First-principles data

Q: What does r²SCAN-D4//ωB97X-D3(BJ) give for the gas-phase dissociative ionization e⁻ + SnMe3(OSiMe3) → SnMe3⁺ + OSiMe3 + 2 e⁻ (remark: not checked against measurements)?
A: The thermochemical threshold at 0 K is 10.51 eV.

Task: estimate the CCSD(T)//ωB97X-D3(BJ) result for dissociative electron attachment to gas-phase SnCl2(NH2) yielding Cl⁻ and SnCl(NH2) (remark: not checked against measurements).
Answer: thermochemical threshold at 0 K -1.67 eV

Q: What does r²SCAN-D4//ωB97X-D3(BJ) give for I atom elimination from GeBr2I2 upon gas-phase electron capture to leave the GeBr2I⁻ anion (remark: not checked against measurements)?
A: The thermochemical threshold at 0 K is -1.43 eV.

Task: estimate the PBE0-D3(BJ)//ωB97X-D3(BJ) result for H atom elimination from W(O)H2 upon gas-phase electron capture to leave the W(O)H⁻ anion (remark: not checked against measurements).
Answer: thermochemical threshold at 0 K 1.92 eV

Q: What does B2GP-PLYP-D3(BJ)//ωB97X-D3(BJ) give for gas-phase dissociative attachment (e + Co(SiH3)(CO)2 → SiH3⁻ + Co(CO)2) (remark: not checked against measurements; the double hybrid and the other functionals disagree; a ground state's spin is unsure; spin-contaminated)?
A: The thermochemical threshold at 0 K is -0.22 eV.

Task: estimate the PBE0-D3(BJ)//ωB97X-D3(BJ) result for the gas-phase dissociative electron attachment e⁻ + SiEt3Cl → SiEt3⁻ + Cl (remark: not checked against measurements).
Answer: thermochemical threshold at 0 K 4.12 eV

Q: What does CCSD(T)//ωB97X-D3(BJ) give for dissociative electron attachment to gas-phase TaHCl4 yielding H⁻ and TaCl4 (remark: not checked against measurements)?
A: The thermochemical threshold at 0 K is 1.76 eV.

Q: What does ωB97M-V//ωB97X-D3(BJ) give for dissociative electron ionisation of an isolated CF3CH2CH3 molecule into CF3⁺, neutral C2H5 and 2 outgoing electrons (parent molecule: 1,1,1-trifluoropropane)?
A: The thermochemical threshold at 0 K is 13.28 eV.

Q: What does r²SCAN-D4//ωB97X-D3(BJ) give for dissociative electron attachment to gas-phase RuFCl2 yielding F⁻ and RuCl2 (remark: not checked against measurements)?
A: The thermochemical threshold at 0 K is 0.41 eV.

Task: estimate the r²SCAN-D4//ωB97X-D3(BJ) result for dissociative electron attachment to gas-phase RhO producing Rh⁻ and O (remark: not checked against measurements; an atom's spin-orbit lowering may be too small).
Answer: thermochemical threshold at 0 K 3.40 eV

Task: estimate the B2GP-PLYP-D3(BJ)//ωB97X-D3(BJ) result for the gas-phase dissociative electron attachment e⁻ + Mo(NtBu)Cl2 → Mo(NtBu)Cl⁻ + Cl (remark: not checked against measurements; spin-contaminated).
Answer: thermochemical threshold at 0 K 2.97 eV

Q: What does r²SCAN-D4//ωB97X-D3(BJ) give for the gas-phase dissociative ionization e⁻ + Se(NEtMe)(OH) → Se(NEtMe) + OH⁺ + 2 e⁻ (remark: not checked against measurements)?
A: The thermochemical threshold at 0 K is 15.45 eV.

Task: estimate the ωB97M-V//ωB97X-D3(BJ) result for the gas-phase dissociative ionization e⁻ + ZrCl3(OAc) → ZrCl2(OAc) + Cl⁺ + 2 e⁻ (remark: not checked against measurements).
Answer: thermochemical threshold at 0 K 17.67 eV

Q: What does PBE0-D3(BJ)//ωB97X-D3(BJ) give for electron ionization of gaseous Fe(CO)3(PH3) with neutral loss of Fe(CO)2(PH3) to leave CO⁺ and 2 free electrons (remark: not checked against measurements; the double hybrid and the other functionals disagree; a ground state's spin is unsure)?
A: The thermochemical threshold at 0 K is 15.54 eV.

Q: What does B2GP-PLYP-D3(BJ)//ωB97X-D3(BJ) give for dissociative electron attachment to gas-phase CH2 yielding H⁻ and CH (remark: not checked against measurements)?
A: The thermochemical threshold at 0 K is 3.81 eV.

Task: estimate the B2GP-PLYP-D3(BJ)//ωB97X-D3(BJ) result for the gas-phase dissociative electron attachment e⁻ + ZnEt2(NMe3) → ZnEt(NMe3)⁻ (as loosely held pieces) + C2H5 (remark: not checked against measurements).
Answer: thermochemical threshold at 0 K 2.33 eV

Task: estimate the PBE0-D3(BJ)//ωB97X-D3(BJ) result for the gas-phase ion-pair formation e⁻ + SnH(CF3) → Sn(CF3)⁺ + H⁻ + e⁻ (remark: not checked against measurements).
Answer: thermochemical threshold at 0 K 9.61 eV

Q: What does r²SCAN-D4//ωB97X-D3(BJ) give for the gas-phase dissociative ionization e⁻ + BMe(NMe3) → BMe + NMe3⁺ + 2 e⁻ (remark: not checked against measurements)?
A: The thermochemical threshold at 0 K is 8.13 eV.

Task: estimate the CCSD(T)//ωB97X-D3(BJ) result for the gas-phase ion-pair formation e⁻ + Ru(NH2)2 → Ru(NH2)⁺ + NH2⁻ + e⁻ (remark: not checked against measurements; a ground state's spin is unsure).
Answer: thermochemical threshold at 0 K 9.78 eV

Task: estimate the PBE0-D3(BJ)//ωB97X-D3(BJ) result for the gas-phase ion-pair formation e⁻ + GeCl2(PMe3) → GeCl(PMe3)⁺ + Cl⁻ + e⁻ (remark: not checked against measurements).
Answer: thermochemical threshold at 0 K 6.50 eV

Task: estimate the ωB97M-V//ωB97X-D3(BJ) result for the gas-phase ion-pair formation e⁻ + MoH6 → MoH5⁺ (rearranged) + H⁻ + e⁻ (remark: not checked against measurements).
Answer: thermochemical threshold at 0 K 9.14 eV

Q: What does CCSD(T)//ωB97X-D3(BJ) give for H atom elimination from CHCl upon gas-phase electron capture to leave the CCl⁻ anion (remark: not checked against measurements; a ground state's spin is unsure; spin-contaminated)?
A: The thermochemical threshold at 0 K is 2.13 eV.

Task: estimate the PBE0-D3(BJ)//ωB97X-D3(BJ) result for the gas-phase dissociative ionization e⁻ + ZnEt(SH) → Zn(SH)⁺ + C2H5 + 2 e⁻ (remark: not checked against measurements).
Answer: thermochemical threshold at 0 K 10.93 eV

Q: What does r²SCAN-D4//ωB97X-D3(BJ) give for the gas-phase ion-pair formation e⁻ + SiCpMe3 → SiCpMe2⁺ + CH3⁻ + e⁻ (remark: not checked against measurements)?
A: The thermochemical threshold at 0 K is 9.23 eV.